perovskite SrTiO3 with 1 Sr replaced by La and 1 Ti by Al in a supercell of 4 formula units, lowest arrangement found, (001) film clamped to the lattice of SrMoO3, space group P1, pseudocubic axes a ≤ b by r²SCAN+rVV10 (remark: this method missed its lab check; for one orientation of the dopants; the cell is polar, so this may be a frozen ferroelectric's response; r2SCAN+rVV10 missed a lab check of how strain shifts anatase's soft mode; omits the quantum motion that keeps real SrTiO3 non-polar) -> soft TO mode frequency for E ∥ a 41 1/cm, frequency of the soft mode polarized along b 85 1/cm, soft-mode frequency ωs in the c direction 137 1/cm, soft-mode share of the a-axis lattice permittivity 0.25, soft-mode dielectric strength normalised to the sum over all polar phonons (E ∥ b) 0.20, soft-mode share of the c-axis lattice permittivity 0.19